[GGA-PBE] rhombohedral Ta2BP in R-3m, (11-20) slab, 5.0-Å-thick slab: D(E) averaged from about 0.2 eV below to about 0.2 eV above EF = 0.586 states/eV per atom
[SevenNet-0 (machine-learned potential)] orthorhombic NbMo in Cmmm: atomic volume = 17.0 A^3/atom
[r²SCAN] orthorhombic PtNiAl2 in Pmn21, (100) slab, 8.2-Å-thick slab: theoretical VBM–CBM gap = 0.00 eV
[GGA-PBEsol] orthorhombic SrCdPI in Pmm2, indium on the cadmium site (InCd), substituted fraction x = 1/8: cell length a = 4.508 Å, unit-cell edge length b = 4.962 Å, cell length c = 6.913 Å, mean distance between the dopant and its 2 nearest neighbours = 2.543 Å, ΔV/V (per-atom volumes) = 0.518 %
[r²SCAN] CaSr3, thin film exposing the (111) face, with a thickness of about 14 Å: work function Φ = 2.74 eV
[MACE-MPA-0 (machine-learned potential)] Zr2Nb3SiCN3 in Cm (remark: doubtful: it relaxed to a cell whose proportions differ from the given one's by over 8%): modulus of rigidity (Hill average) = 80.71 GPa, Hill-averaged Young's modulus = 215.0 GPa, frequency of the highest optical mode at Γ in the computed cell = 546.1 cm^-1, mixing enthalpy with respect to Cm Zr2Nb3C2N3 and Cm Zr2Nb3Si2N3 = 117.0 meV/atom
[r²SCAN] Sr2AuC in Cmcm: D(E) averaged from about 0.2 eV below to about 0.2 eV above EF = 0.598 states/eV per atom
[HSE06@PBE] Te2GeO6 in P21/c, (010) surface, 10.3 Å film: theoretical Eg (direct) = 3.994 eV
[GGA-PBEsol] rock-salt tantalum(IV) carbide, neutral interstitial carbon (C(i)), in the tantalum-rich limit, using a cell of 32 atoms: E_form = 6.80 eV
[PBEsol+D3] monoclinic zinc metasilicate in C2/m, neutral antisite zinc on the silicon sublattice (ZnSi), simulation box of 30 atoms (remark: doubtful: a missing or small moment may come from starting with too little spin, or none): net μ_spin per cell = 0.000 Bohr magnetons, largest local magnetic moment (spin contribution) = 0.000 Bohr magnetons
[rev-vdW-DF2] tetragonal PbSnO2 in P4mm, freestanding sheet, 2-layer: mean distance to the closest neighbouring atom = 2.278 Å, distance between the outermost atomic planes = 7.481 Å, average layer spacing d_avg = 5.090 Å
[GGA-PBEsol] Nb4As3P in Cm, (010) surface, 3.4 Å film: D(E) averaged from about 0.2 eV below to about 0.2 eV above EF = 1.028 states/eV per atom
[r2SCAN+D3(BJ)] monoclinic Ga4TeSe3 in P2/m: hole effective mass (harmonic mean over directions) = 0.289 m₀
[PBE+D3(BJ)] rhombohedral In2SeS in R3m, freestanding sheet, 3-layer: mean distance to the closest neighbouring atom = 2.593 Å, distance between the outermost atomic planes = 21.62 Å, average layer spacing d_avg = 8.173 Å
[r2SCAN+D3(BJ)] hexagonal NbWS2Se2 in P-6m2, neutral missing selenium atom (VSe), simulation box of 24 atoms (remark: doubtful: the cells may differ in a second way, such as a distortion that only some of them made, so their differences needn't come from the stated change): D(E) averaged from about 0.4 eV below to about 0.4 eV above EF = 0.398 states/eV per atom
[GGA-PBEsol] molybdenum(IV) selenide, neutral missing molybdenum atom (VMo) in a sheet, in the selenium-rich limit, using a cell of 36 atoms: E_form = 4.13 eV
[GGA-PBE] WRuO4, thin film exposing the (100) face, t_film ≈ 10 Å, surface ∥ parent {110}_tet, Se replacing the outermost O: D(E) averaged from about 0.2 eV below to about 0.2 eV above EF = 0.449 states/eV per atom, spin polarization P close to the Fermi level = -29.31 %, largest local magnetic moment (spin contribution) = 0.385 Bohr magnetons
[vdW-DF-cx] trigonal MoSeTe in P-3m1, freestanding sheet, 1-layer slab: energy of cleavage = 0.42 J m⁻²
[GGA-PBEsol] tetragonal Li4NaF5 in I4/mmm: cell length a = 2.984 Å, cell length c = 20.53 Å
[GGA-PBE] hexagonal Be2Cr in P63/mmc, (10-10) slab, 3.6-Å-thick slab (remark: doubtful): theoretical VBM–CBM gap = 0.00 eV
[GGA-PBEsol] orthorhombic TaNbCN in Pmm2, phosphorus on the nitrogen site (PN) (next to 2 Nb and 4 Ta), 25% P doping: D(E) averaged from about 0.4 eV below to about 0.4 eV above EF = 0.364 states/eV per atom
[GGA-PBEsol] monoclinic Cd2P3I in C2/c, (001) slab, 3.7-Å-thick slab: ionisation energy = 4.91 eV
[PBE+D3(BJ)] rhombohedral dicesium oxide in R-3m, (11-20) slab, 8.5-Å-thick slab: ionisation energy = 2.05 eV
[GGA-PBEsol] orthorhombic Ta2NbSi6 in C222, (001) slab, 6.6-Å-thick slab: D(E) averaged from about 0.2 eV below to about 0.2 eV above EF = 0.824 states/eV per atom